Computed values

| Compound | Case | Functional | Remark | Result |
|---|---|---|---|---|
| [MoO3(OH)]⁻ + C6H8O7 = [MoO2(C6H6O7)(OH)]⁻ + H2O (aqueous) | ligand, in any protonation state: citrate | LC-ωPBE-D3(BJ)/SMD//B3LYP-D4 with no outer waters | not checked against measurements, and ωB97M-V/SMD's mean absolute error on binding constants is 8.1 log units | log10 equilibrium constant (25 °C) 7.5 |
| reaction [MoO2Cl(OH)(H2O)2] + Cl⁻ + H⁺ ⇌ [MoO2Cl2(H2O)2] + H2O in aqueous solution | - | PBE0-D3(BJ)/SMD//B3LYP-D4 with no outer waters and a literature proton hydration energy | not checked against measurements, and ωB97M-V/SMD's mean absolute error on binding constants is 8.1 log units | log10 equilibrium constant (25 °C) 6.2 |
| reaction [Sn(OH)4(H2O)2] + C2H4O2 ⇌ [Sn(C2H3O2)(OH)3(H2O)2] + H2O in aqueous solution | ligand, in any protonation state: acetate | r2SCAN-D4/SMD//B3LYP-D4 with 12 explicit outer waters | not checked against measurements, and ωB97M-V/SMD's mean absolute error on binding constants is 1.8 log units | log10 equilibrium constant (25 °C) 3.2 |
| the aqueous equilibrium [Zr(C2H3O2)(OH)3(H2O)2] + C2H4O2 ⇌ [Zr(C2H3O2)2(OH)2(H2O)] + 2 H2O | ligand, in any protonation state: acetate | ωB97M-V/C-PCM//B3LYP-D4 with no outer waters | not checked against measurements, and ωB97M-V/SMD's mean absolute error on binding constants is 8.1 log units | log10 equilibrium constant (25 °C) 4.6 |
| reaction [Hf(OH)4(H2O)2] + C6H6O2 ⇌ [Hf(C6H4O2)(OH)2(H2O)2] + 2 H2O in aqueous solution | ligand, in any protonation state: catecholate | DLPNO-CCSD(T)/CBS//B3LYP-D4 plus ωB97M-V/SMD solvation with no outer waters | not checked against measurements, and ωB97M-V/SMD's mean absolute error on binding constants is 8.1 log units | log10 equilibrium constant (25 °C) 6.8 |
| aqueous equilibrium [AsCl2(OH)] + Cl⁻ + H⁺ ⇌ [AsCl3(H2O)] | - | ωB97M-V/SMD//B3LYP-D4 with 12 explicit outer waters | not checked against measurements, and ωB97M-V/SMD's mean absolute error on binding constants is 1.8 log units | log10 equilibrium constant (25 °C) -8.0; standard-state reaction Gibbs free energy (25 °C) 45.9 kJ/mol |
| [Ge(OH)5]⁻ + H4SiO4 = [Ge(H3SiO4)(OH)4]⁻ + H2O (aqueous) | ligand, in any protonation state: silicate | LC-ωPBE-D3(BJ)/SMD//B3LYP-D4 with no outer waters | not checked against measurements, and ωB97M-V/SMD's mean absolute error on binding constants is 8.1 log units | log10 equilibrium constant (25 °C) 2.9 |
| conversion of aqueous [SnCl(OH)5]²⁻ to [SnCl2(OH)4]²⁻ and H2O by H⁺ and Cl⁻ ions | - | r2SCAN-D4/SMD//B3LYP-D4 with no outer waters and a literature proton hydration energy | not checked against measurements, and ωB97M-V/SMD's mean absolute error on binding constants is 8.1 log units | log10 equilibrium constant (25 °C) 14.1 |
| aqueous ligand exchange reaction [MoOF5(OH)]²⁻ + HF → [MoOF6]²⁻ + H2O | - | ωB97M-V/C-PCM//B3LYP-D4 with no outer waters | not checked against measurements, and ωB97M-V/SMD's mean absolute error on binding constants is 8.1 log units | log10 equilibrium constant (25 °C) 6.8 |
| [Ge(OH)5]⁻ + C3H4O4 = [Ge(C3H2O4)(OH)3(H2O)]⁻ + H2O (aqueous) | ligand, in any protonation state: malonate | ωB97M-V/SMD//B3LYP-D4 with no outer waters | not checked against measurements, and ωB97M-V/SMD's mean absolute error on binding constants is 8.1 log units | log10 equilibrium constant (25 °C) 5.8; standard-state reaction Gibbs free energy (25 °C) -33.3 kJ/mol |
| [B(OH)4]⁻ + H2O2 = [B(HO2)(OH)3]⁻ + H2O (aqueous) | ligand, in any protonation state: peroxide | r2SCAN-D4/SMD//B3LYP-D4 with no outer waters | not checked against measurements, and ωB97M-V/SMD's mean absolute error on binding constants is 8.1 log units | log10 equilibrium constant (25 °C) 3.8 |
| aqueous equilibrium [TaO(OH)4(H2O)]⁻ + C4H6O6 ⇌ [Ta(C4H3O6)(OH)3]⁻ + 3 H2O | ligand, in any protonation state: L-tartrate | ωB97M-V/SMD//B3LYP-D4 with 12 explicit outer waters | not checked against measurements, and ωB97M-V/SMD's mean absolute error on binding constants is 1.8 log units | log10 equilibrium constant (25 °C) 14.0; standard-state reaction Gibbs free energy (25 °C) -79.7 kJ/mol |
| reaction [Ti(OH)4(H2O)2] + C4H6O5 ⇌ [Ti(C4H3O5)(OH)(H2O)2] + 3 H2O in aqueous solution | ligand, in any protonation state: L-malate | PBE0-D3(BJ)/SMD//B3LYP-D4 with 12 explicit outer waters | not checked against measurements, and ωB97M-V/SMD's mean absolute error on binding constants is 1.8 log units | log10 equilibrium constant (25 °C) 12.0 |
| reaction [Sb(OH)3] + C4H6O6 ⇌ [Sb(C4H4O6)(OH)(H2O)] + H2O in aqueous solution | ligand, in any protonation state: L-tartrate | PBE0-D3(BJ)/SMD//B3LYP-D4 with no outer waters | not checked against measurements, and ωB97M-V/SMD's mean absolute error on binding constants is 8.1 log units | log10 equilibrium constant (25 °C) 2.7 |
| reaction [Si(OH)4] + C2H4O2 ⇌ [Si(C2H3O2)(OH)3] + H2O in aqueous solution | ligand, in any protonation state: acetate | PBE0-D3(BJ)/SMD//B3LYP-D4 with 12 explicit outer waters | not checked against measurements, and ωB97M-V/SMD's mean absolute error on binding constants is 1.8 log units | log10 equilibrium constant (25 °C) -3.2 |
| [VO2(OH)2]⁻ + C3H4O4 = [VO2(C3H2O4)(H2O)]⁻ + H2O (aqueous) | ligand, in any protonation state: malonate | ωB97M-V/SMD//B3LYP-D4 with no outer waters | not checked against measurements, and ωB97M-V/SMD's mean absolute error on binding constants is 8.1 log units | log10 equilibrium constant (25 °C) 1.7; standard-state reaction Gibbs free energy (25 °C) -9.8 kJ/mol |
| the aqueous equilibrium [ZrF3(OH)(H2O)4] + HF ⇌ [ZrF4(H2O)4] + H2O | - | ωB97M-V/SMD//B3LYP-D4 with 12 explicit outer waters plus a DLPNO-CCSD(T) correction found without them | not checked against measurements, and ωB97M-V/SMD's mean absolute error on binding constants is 1.8 log units | log10 equilibrium constant (25 °C) 8.6 |
| [Si(C3H3O4)(OH)3](aq) + C3H4O4 ⇌ [Si(C3H2O4)(C3H3O4)(OH)(H2O)2](aq) | ligand, in any protonation state: malonate | PBE0-D3(BJ)/SMD//B3LYP-D4 with no outer waters | not checked against measurements, and ωB97M-V/SMD's mean absolute error on binding constants is 8.1 log units | log10 equilibrium constant (25 °C) -9.6 |
| aqueous-phase ligand substitution ([VO2(H2O)4]⁺ + C6H8O7 → [VO(C6H7O7)(OH)(H2O)]⁺ + 3 H2O) | ligand, in any protonation state: citrate | ωB97M-V/SMD//B3LYP-D4 with 12 explicit outer waters | not checked against measurements, and ωB97M-V/SMD's mean absolute error on binding constants is 1.8 log units | log10 equilibrium constant (25 °C) 1.4; standard-state reaction Gibbs free energy (25 °C) -8.2 kJ/mol |
| aqueous equilibrium [TiO2Cl(OH)]²⁻ + Cl⁻ + H⁺ ⇌ [TiOCl2(OH)2]²⁻ | - | ωB97M-V/SMD//B3LYP-D4 with no outer waters and a literature proton hydration energy | not checked against measurements, and ωB97M-V/SMD's mean absolute error on binding constants is 8.1 log units | log10 equilibrium constant (25 °C) 16.1; standard-state reaction Gibbs free energy (25 °C) -91.8 kJ/mol |
| aqueous equilibrium [SiO(OH)3]⁻ + C6H5NO2 ⇌ [Si(C6H4NO2)(OH)4]⁻ | ligand, in any protonation state: picolinate | PBE0-D3(BJ)/SMD//B3LYP-D4 with 12 explicit outer waters | not checked against measurements, and ωB97M-V/SMD's mean absolute error on binding constants is 1.8 log units | log10 equilibrium constant (25 °C) -4.0 |
| aqueous ligand exchange reaction [Sn(OH)6]²⁻ + H2O2 → [Sn(HO2)(OH)5]²⁻ + H2O | ligand, in any protonation state: peroxide | r2SCAN-D4/SMD//B3LYP-D4 with no outer waters | not checked against measurements, and ωB97M-V/SMD's mean absolute error on binding constants is 8.1 log units | log10 equilibrium constant (25 °C) 3.3 |
| reaction [Si(OH)4] + C3H6O3 ⇌ [Si(C3H5O3)(OH)3] + H2O in aqueous solution | ligand, in any protonation state: L-lactate | r2SCAN-D4/SMD//B3LYP-D4 with no outer waters | not checked against measurements, and ωB97M-V/SMD's mean absolute error on binding constants is 8.1 log units | log10 equilibrium constant (25 °C) -2.7 |
| reaction [WO2(OH)2(H2O)2] + H3PO4 ⇌ [WO2(H2PO4)(OH)(H2O)2] + H2O in aqueous solution | ligand, in any protonation state: phosphate | r2SCAN-D4/SMD//B3LYP-D4 with 12 explicit outer waters | not checked against measurements, and ωB97M-V/SMD's mean absolute error on binding constants is 1.8 log units | log10 equilibrium constant (25 °C) -0.4 |
| reaction [Hf(OH)4(H2O)2] + H2O2 ⇌ [Hf(HO2)(OH)3(H2O)2] + H2O in aqueous solution | ligand, in any protonation state: peroxide | ωB97M-V/SMD//B3LYP-D4 with 12 explicit outer waters plus a DLPNO-CCSD(T) correction found without them | not checked against measurements, and ωB97M-V/SMD's mean absolute error on binding constants is 1.8 log units | log10 equilibrium constant (25 °C) 5.1 |
| the aqueous equilibrium [GeCl3(OH)] + Cl⁻ + H⁺ ⇌ [GeCl4] + H2O | - | LC-ωPBE-D3(BJ)/SMD//B3LYP-D4 with no outer waters and a literature proton hydration energy | not checked against measurements, and ωB97M-V/SMD's mean absolute error on binding constants is 8.1 log units | log10 equilibrium constant (25 °C) 3.3 |
| the aqueous equilibrium [Zr(OH)4(H2O)2] + C2H4O2 ⇌ [Zr(C2H3O2)(OH)3(H2O)2] + H2O | ligand, in any protonation state: acetate | ωB97M-V/SMD//B3LYP-D4 with 12 explicit outer waters | not checked against measurements, and ωB97M-V/SMD's mean absolute error on binding constants is 1.8 log units | log10 equilibrium constant (25 °C) 4.7; standard-state reaction Gibbs free energy (25 °C) -26.8 kJ/mol |
| [VO2(OH)2]⁻ + C2H4O2 = [VO2(C2H3O2)(OH)]⁻ + H2O (aqueous) | ligand, in any protonation state: acetate | ωB97M-V/C-PCM//B3LYP-D4 with no outer waters | not checked against measurements, and ωB97M-V/SMD's mean absolute error on binding constants is 8.1 log units | log10 equilibrium constant (25 °C) 0.6 |
| aqueous ligand exchange reaction [GeF5(OH)]²⁻ + HF → [GeF6]²⁻ + H2O | - | r2SCAN-D4/SMD//B3LYP-D4 with no outer waters | not checked against measurements, and ωB97M-V/SMD's mean absolute error on binding constants is 8.1 log units | log10 equilibrium constant (25 °C) 8.9 |
| [MoO2(OH)2(H2O)](aq) + C6H6O ⇌ [MoO2(C6H5O)(OH)(H2O)2](aq) | ligand, in any protonation state: phenolate | PBE0-D3(BJ)/SMD//B3LYP-D4 with 12 explicit outer waters | not checked against measurements, and ωB97M-V/SMD's mean absolute error on binding constants is 1.8 log units | log10 equilibrium constant (25 °C) 0.7 |
| the aqueous equilibrium [Ge(OH)5]⁻ + H3PO4 ⇌ [Ge(HPO4)(OH)3]⁻ + 2 H2O | ligand, in any protonation state: phosphate | LC-ωPBE-D3(BJ)/SMD//B3LYP-D4 with no outer waters | not checked against measurements, and ωB97M-V/SMD's mean absolute error on binding constants is 8.1 log units | log10 equilibrium constant (25 °C) 12.3 |
| the aqueous equilibrium [Sb(OH)4]⁻ + H3PO4 ⇌ [Sb(HPO4)(OH)2(H2O)]⁻ + H2O | ligand, in any protonation state: phosphate | LC-ωPBE-D3(BJ)/SMD//B3LYP-D4 with no outer waters | not checked against measurements, and ωB97M-V/SMD's mean absolute error on binding constants is 8.1 log units | log10 equilibrium constant (25 °C) 15.4 |